[PBE] Ti3CN2 (P-3m1), +0.5% biaxial strain in the (0001) plane: strain perpendicular to the (0001) plane = -0.286 %
[rev-vdW-DF2] trigonal Ge₂SbScTe₅ (#156), (0001) in-plane biaxial strain of +2%: strain perpendicular to the (0001) plane = -1.628 %
[PBEsol] trigonal C₂SiV (#156), (0001) in-plane biaxial strain of +0.8%: strain perpendicular to the (0001) plane = -0.610 %
[PBE] Al2PAs (R3m), +2.4% biaxial strain in the (0001) plane: strain perpendicular to the (0001) plane = -1.139 %
[PBE] LiNbO3-type FeO₃Ti, (0001) in-plane biaxial strain of +1%: strain perpendicular to the (0001) plane = -0.927 %
[PBE] trigonal Cu₂GaInO₄ (#164), (0001) in-plane biaxial strain of +2.4%: strain perpendicular to the (0001) plane = -1.239 %
[PBEsol] hexagonal Ba₄O₉Ta₂ (#176), (0001) in-plane biaxial strain of +1.2%: strain perpendicular to the (0001) plane = -1.308 %
[PBEsol] trigonal Al₂CHf₄N (#164), (0001) in-plane biaxial strain of +0.5%: strain perpendicular to the (0001) plane = -0.407 %
[PBEsol] rhombohedral Ge₃N₈Si₃ (#146), (0001) in-plane biaxial strain of -3%: strain perpendicular to the (0001) plane = 1.612 %
[PBE] α-Si3N4 (P31c), -0.75% biaxial strain in the (0001) plane: strain perpendicular to the (0001) plane = 0.419 %
[PBEsol] trigonal N₃NbTi₂ (#164), (0001) in-plane biaxial strain of +0.8%: strain perpendicular to the (0001) plane = -0.663 %
[PBE+D3(BJ)] Mo4S5Se3 (P3m1), +2.4% biaxial strain in the (0001) plane: strain perpendicular to the (0001) plane = -0.841 %
[LDA] HfZrN2 (P-6m2), +0.8% biaxial strain in the (0001) plane: strain perpendicular to the (0001) plane = -0.379 %
[PBE] hexagonal Si₂W, (0001) in-plane biaxial strain of -1.5%: strain perpendicular to the (0001) plane = 1.099 %
[PBE] kagome LuMn6Sn6 (P6/mmm), -1% biaxial strain in the (0001) plane: strain perpendicular to the (0001) plane = 0.408 %
[r2SCAN] rhombohedral NaO₃P (#167), (0001) in-plane biaxial strain of -3%: strain perpendicular to the (0001) plane = 2.592 %
[PBEsol] trigonal C₂SiTi (#156), (0001) in-plane biaxial strain of +1%: strain perpendicular to the (0001) plane = -0.631 %
[PBE+D3(BJ)] hexagonal Mo₂NbReS₈ (#187), (0001) in-plane biaxial strain of -2.25%: strain perpendicular to the (0001) plane = 0.895 %
[PBEsol] rhombohedral InO₄ScZn (#160), (0001) in-plane biaxial strain of +1.5%: strain perpendicular to the (0001) plane = -1.325 %
[PBE] rhombohedral Cd₂Mg₂O₇Zn₃ (#160), (0001) in-plane biaxial strain of -2.4%: strain perpendicular to the (0001) plane = 1.743 %
[PBEsol] beta-NaS, (0001) in-plane biaxial strain of +0.5%: strain perpendicular to the (0001) plane = -0.225 %
[r2SCAN] Cd4SeTe3 (P3m1), +1% biaxial strain in the (0001) plane: strain perpendicular to the (0001) plane = -0.779 %
[PBE+D3(BJ)] trigonal Mo₄S₃Se₃Te₂ (#156), (0001) in-plane biaxial strain of +2.4%: strain perpendicular to the (0001) plane = -0.927 %
[PBE] NbWAl10 (P312), -1.5% biaxial strain in the (0001) plane: strain perpendicular to the (0001) plane = 0.705 %
[PBEsol] HfSiO4 (P-6m2), -1.5% biaxial strain in the (0001) plane: strain perpendicular to the (0001) plane = 1.816 %
[PBE] BaAu4Bi2 (R-3m), -2% biaxial strain in the (0001) plane: strain perpendicular to the (0001) plane = 3.025 %
[PBE] RbPb2PBr2 (P-6m2), -2% biaxial strain in the (0001) plane: strain perpendicular to the (0001) plane = 1.276 %
[PBEsol] rhombohedral Mg₅O₈Zn₃ (#160), (0001) in-plane biaxial strain of -1.5%: strain perpendicular to the (0001) plane = 0.819 %
[r2SCAN] trigonal NbO₆Zr₂ (#164), (0001) in-plane biaxial strain of +3.6%: strain perpendicular to the (0001) plane = -4.403 %
[PBEsol] rhombohedral C₂NbTa (#166), (0001) in-plane biaxial strain of +3.6%: strain perpendicular to the (0001) plane = -2.629 %
[r2SCAN] α-quartz O₂Si (#154), (0001) in-plane biaxial strain of +0.5%: strain perpendicular to the (0001) plane = -0.152 %
[PBEsol] hexagonal La₂O₃ (#191), (0001) in-plane biaxial strain of +1%: strain perpendicular to the (0001) plane = -0.391 %